Calculated properties

When Sc2Hf2Ru7As6 [Fmmm, #69] is calculated with r2SCAN meta-GGA, the net magnetic moment is 0.10 μB/atom.
When Bi4O5Se [P-1, #2] is calculated with r2SCAN+rVV10, the net magnetic moment is 0.00 μB/atom.
When Cs2ZrCl4F2 [C2/m, #12] is calculated with r2SCAN+rVV10, the net magnetic moment is 0.00 μB/atom.
We ran r2SCAN+rVV10 on Na2BeSnS4 [I-42m, #121] and found that its net magnetic moment is 0.00 μB/atom.
We ran r2SCAN meta-GGA on AlOCl (aluminium oxychloride) [I4/m, #87] and found that its net magnetic moment is 0.00 μB/atom.
We ran r2SCAN meta-GGA on K2BaHf2S6 [C2/m, #12] and found that its net magnetic moment is 0.00 μB/atom.
When Na2MnGeS4 [I-4, #82] is calculated with r2SCAN meta-GGA, the net magnetic moment is 0.00 μB/atom.
We ran r2SCAN+rVV10 on HgB2O3F [R-3, #148] and found that its net magnetic moment is 0.00 μB/atom.